Crystal & Symmetry & Case & Theory & Result \\
\hline
La2N2S & C2/c & gap: HSE06, wavelength: 589, thickness: 500 & r2SCAN+rVV10 with independent particles and HSE06's gap & polarization anisotropy of the absorption onset 0.96 eV; abs. coeff. (589 nm) 1.28 per μm; maximum theoretical power conversion efficiency (PCE) of a solar absorber layer 500 nm thick 23.7 %; ε$_{∞}$ (IPA) 8.03 \\
ThTaN3 & Pnma & gap: HSE06, wavelength: 589, thickness: 500 & r2SCAN with independent particles and HSE06's gap & polarization anisotropy of the absorption onset 0.30 eV; abs. coeff. (589 nm) 7.90 per μm; maximum theoretical power conversion efficiency (PCE) of a solar absorber layer 500 nm thick 25.6 %; ε$_{∞}$ (IPA) 10.33 \\
witherite (BaCO3) & Pnma & gap: HSE06, wavelength: 589, thickness: 500 & r2SCAN with independent particles and HSE06's gap & polarization anisotropy of the absorption onset 1.31 eV; abs. coeff. (589 nm) 0.00 per μm; maximum theoretical power conversion efficiency (PCE) of a solar absorber layer 500 nm thick 0.0 %; ε$_{∞}$ (IPA) 2.72; Abbe number 64.7 \\
CuHg$_{2}$AlS$_{4}$ & I$\bar{4}$, #82 & gap: HSE06, wavelength: 589, thickness: 500 & r2SCAN with independent particles and HSE06's gap & polarization anisotropy of the absorption onset 0.10 eV; abs. coeff. (589 nm) 6.76 per μm; maximum theoretical power conversion efficiency (PCE) of a solar absorber layer 500 nm thick 32.5 %; ε$_{∞}$ (IPA) 7.16 \\
Gd$_{11}$Al$_{20}$SbO$_{48}$ & F222, #22 & gap: HSE06, wavelength: 589, thickness: 500 & r2SCAN with independent particles and HSE06's gap & polarization anisotropy of the absorption onset 0.41 eV; abs. coeff. (589 nm) 0.00 per μm; maximum theoretical power conversion efficiency (PCE) of a solar absorber layer 500 nm thick 0.0 %; ε$_{∞}$ (IPA) 3.52; Abbe number 46.8 \\
HfW$_{2}$O$_{8}$ & C2/c, #15 & gap: HSE06, wavelength: 589, thickness: 500 & r2SCAN with independent particles and HSE06's gap & polarization anisotropy of the absorption onset 0.17 eV; abs. coeff. (589 nm) 0.00 per μm; maximum theoretical power conversion efficiency (PCE) of a solar absorber layer 500 nm thick 0.0 %; ε$_{∞}$ (IPA) 4.29; Abbe number 33.7 \\
Ga$_{7}$SbSe$_{20}$ & Cm, #8 & gap: HSE06, wavelength: 589, thickness: 500 & r2SCAN with independent particles and HSE06's gap & polarization anisotropy of the absorption onset 0.20 eV; abs. coeff. (589 nm) 5.80 per μm; maximum theoretical power conversion efficiency (PCE) of a solar absorber layer 500 nm thick 22.6 %; ε$_{∞}$ (IPA) 10.72 \\
Cd$_{2}$ZnS$_{3}$ & Imm2, #44 & gap: HSE06, wavelength: 589, thickness: 500 & r2SCAN with independent particles and HSE06's gap & polarization anisotropy of the absorption onset 0.07 eV; abs. coeff. (589 nm) 0.00 per μm; maximum theoretical power conversion efficiency (PCE) of a solar absorber layer 500 nm thick 13.6 %; ε$_{∞}$ (IPA) 5.27 \\
KGd(CO$_{3}$)$_{2}$ & C2/c, #15 & gap: HSE06, wavelength: 589, thickness: 500 & r2SCAN+rVV10 with independent particles and HSE06's gap & polarization anisotropy of the absorption onset 0.07 eV; abs. coeff. (589 nm) 0.00 per μm; maximum theoretical power conversion efficiency (PCE) of a solar absorber layer 500 nm thick 0.0 %; ε$_{∞}$ (IPA) 2.72; Abbe number 63.0 \\
Ca$_{2}$PN$_{3}$ & Cmce, #64 & gap: HSE06, wavelength: 589, thickness: 500 & r2SCAN with independent particles and HSE06's gap & polarization anisotropy of the absorption onset 0.57 eV; abs. coeff. (589 nm) 0.00 per μm; maximum theoretical power conversion efficiency (PCE) of a solar absorber layer 500 nm thick 0.0 %; ε$_{∞}$ (IPA) 4.53; Abbe number 27.4 \\
TiGe$_{16}$Si$_{15}$S$_{48}$ & P1, #1 & gap: HSE06, wavelength: 589, thickness: 500 & r2SCAN+D4 with independent particles and HSE06's gap & polarization anisotropy of the absorption onset 0.30 eV; abs. coeff. (589 nm) 0.00 per μm; maximum theoretical power conversion efficiency (PCE) of a solar absorber layer 500 nm thick 11.3 %; ε$_{∞}$ (IPA) 6.07 \\
Sr3WO6 & P21/c & gap: HSE06, wavelength: 589, thickness: 500 & r2SCAN with independent particles and HSE06's gap & polarization anisotropy of the absorption onset 0.12 eV; abs. coeff. (589 nm) 0.00 per μm; maximum theoretical power conversion efficiency (PCE) of a solar absorber layer 500 nm thick 0.0 %; ε$_{∞}$ (IPA) 3.93; Abbe number 28.3 \\
AgZn2BO4 & I-42m & gap: HSE06, wavelength: 589, thickness: 500 & r2SCAN with independent particles and HSE06's gap & polarization anisotropy of the absorption onset 0.14 eV; abs. coeff. (589 nm) 0.00 per μm; maximum theoretical power conversion efficiency (PCE) of a solar absorber layer 500 nm thick 2.2 %; ε$_{∞}$ (IPA) 3.89 \\
SrCaGe & Pnma, #62 & gap: HSE06, wavelength: 589, thickness: 500 & r2SCAN with independent particles and HSE06's gap & polarization anisotropy of the absorption onset 0.74 eV; abs. coeff. (589 nm) 50.19 per μm; maximum theoretical power conversion efficiency (PCE) of a solar absorber layer 500 nm thick 26.9 %; ε$_{∞}$ (IPA) 12.52 \\
Sr24Hf6O35Te & P1 & gap: HSE06, wavelength: 589, thickness: 500 & r2SCAN with independent particles and HSE06's gap & polarization anisotropy of the absorption onset 0.44 eV; abs. coeff. (589 nm) 0.00 per μm; maximum theoretical power conversion efficiency (PCE) of a solar absorber layer 500 nm thick 0.0 %; ε$_{∞}$ (IPA) 3.73; Abbe number 31.2 \\
In2SiS3 & P-1 & gap: G0W0, wavelength: 589, thickness: 500 & r2SCAN with independent particles and G0W0's gap & polarization anisotropy of the absorption onset 0.06 eV; abs. coeff. (589 nm) 0.00 per μm; maximum theoretical power conversion efficiency (PCE) of a solar absorber layer 500 nm thick 8.0 %; ε$_{∞}$ (IPA) 7.37 \\
Hg$_{3}$Cd$_{8}$SnS$_{12}$ & P1, #1 & gap: HSE06, wavelength: 589, thickness: 500 & r2SCAN with independent particles and HSE06's gap & polarization anisotropy of the absorption onset 0.01 eV; abs. coeff. (589 nm) 4.01 per μm; maximum theoretical power conversion efficiency (PCE) of a solar absorber layer 500 nm thick 21.0 %; ε$_{∞}$ (IPA) 6.34 \\
Ca$_{2}$MoO$_{5}$ & C2, #5 & gap: HSE06, wavelength: 589, thickness: 500 & r2SCAN with independent particles and HSE06's gap & polarization anisotropy of the absorption onset 0.28 eV; abs. coeff. (589 nm) 0.00 per μm; maximum theoretical power conversion efficiency (PCE) of a solar absorber layer 500 nm thick 0.0 %; ε$_{∞}$ (IPA) 3.84; Abbe number 24.1 \\
PbMg8Hg8Cd15Se32 & P-4 & gap: own, wavelength: 589, thickness: 500 & r2SCAN with independent particles and HSEsol's gap & polarization anisotropy of the absorption onset 0.01 eV; abs. coeff. (589 nm) 5.23 per μm; maximum theoretical power conversion efficiency (PCE) of a solar absorber layer 500 nm thick 19.0 %; ε$_{∞}$ (IPA) 6.40 \\
Li2CaO2 & P-3m1 & gap: HSE06, wavelength: 589, thickness: 500 & r2SCAN with independent particles and HSE06's gap & polarization anisotropy of the absorption onset 0.09 eV; abs. coeff. (589 nm) 0.00 per μm; maximum theoretical power conversion efficiency (PCE) of a solar absorber layer 500 nm thick 0.0 %; ε$_{∞}$ (IPA) 3.00; Abbe number 45.9 \\
BaGe$_{2}$O$_{5}$ & Cmce, #64 & gap: HSE06, wavelength: 589, thickness: 500 & r2SCAN with independent particles and HSE06's gap & polarization anisotropy of the absorption onset 0.65 eV; abs. coeff. (589 nm) 0.00 per μm; maximum theoretical power conversion efficiency (PCE) of a solar absorber layer 500 nm thick 0.0 %; ε$_{∞}$ (IPA) 3.57; Abbe number 45.4 \\
BaHfN$_{2}$ & P4/nmm, #129 & gap: HSE06, wavelength: 589, thickness: 500 & r2SCAN+rVV10 with independent particles and HSE06's gap & polarization anisotropy of the absorption onset 0.50 eV; abs. coeff. (589 nm) 0.00 per μm; maximum theoretical power conversion efficiency (PCE) of a solar absorber layer 500 nm thick 16.0 %; ε$_{∞}$ (IPA) 6.26 \\
Zn$_{2}$GaO$_{2}$N & P6$_{3}$mc, #186 & gap: HSE06, wavelength: 589, thickness: 500 & r2SCAN with independent particles and HSE06's gap & polarization anisotropy of the absorption onset 0.20 eV; abs. coeff. (589 nm) 0.00 per μm; maximum theoretical power conversion efficiency (PCE) of a solar absorber layer 500 nm thick 12.5 %; ε$_{∞}$ (IPA) 4.22 \\
YVO4 & I41/amd & gap: HSE06, wavelength: 589, thickness: 500 & r2SCAN with independent particles and HSE06's gap & polarization anisotropy of the absorption onset 0.07 eV; abs. coeff. (589 nm) 0.00 per μm; maximum theoretical power conversion efficiency (PCE) of a solar absorber layer 500 nm thick 0.0 %; ε$_{∞}$ (IPA) 4.10; Abbe number 28.4 \\
Y$_{3}$VO$_{6}$ & Cmc2$_{1}$, #36 & gap: HSE06, wavelength: 589, thickness: 500 & r2SCAN+U with independent particles and HSE06's gap & polarization anisotropy of the absorption onset 0.02 eV; abs. coeff. (589 nm) 0.00 per μm; maximum theoretical power conversion efficiency (PCE) of a solar absorber layer 500 nm thick 3.2 %; ε$_{∞}$ (IPA) 3.85; Abbe number 26.0 \\